| crystal | space group | case | functional | remark | result |
|---|---|---|---|---|---|
| ordered In0.5Ga2.5S4 | No. 10 | - | PET-OMat-S (machine-learned potential) | doubtful: it includes the strain energy of another functional's geometry | energy of mixing from In3S4 and Ga3S4 in the R-3m structure 10.73 meV/atom |
| intermetallic Rh4PtGa5(110) | No. 123 | film thickness 6.2 Å | r2SCAN+SOC | - | computed band gap 0.00 eV |